When La on Ba's site in Ba2SrWO6 [C2/m] (in the growth that favours it most) is calculated with r2SCAN with HSE06 band edges (remark: further charges may be stable), the formation energy with Fermi level in mid gap is -0.66 eV.
When the Sn<sub>Te</sub> defect in Te<sub>2</sub>SO<sub>7</sub> [Pmn2<sub>1</sub>, orthorhombic] (at the chemical potential limit most favorable to the defect) is calculated with r2SCAN+rVV10 with HSE06 band edges (remark: further charges may be stable), the formation energy with Fermi level in mid gap is 0.76 eV.
When the V<sub>Hf</sub> defect in Sr<sub>7</sub>HfB<sub>6</sub>O<sub>18</sub> [R-3, rhombohedral] (at the chemical potential limit most favorable to the defect) is calculated with r2SCAN with HSE06 band edges (remark: further charges may be stable), the formation energy with Fermi level in mid gap is 0.56 eV.
We ran r2SCAN with HSE06 band edges on the N<sub>O</sub> defect in ordered Hf<sub>0.25</sub>Zr<sub>0.75</sub>O<sub>2</sub> [I-42m, tetragonal] (Wyckoff position 8i (0.25, 0.25, 0.85), at the chemical potential limit that most favours the defect) (remark: further charges may be stable) and found that its formation energy with Fermi level in mid gap is 1.36 eV.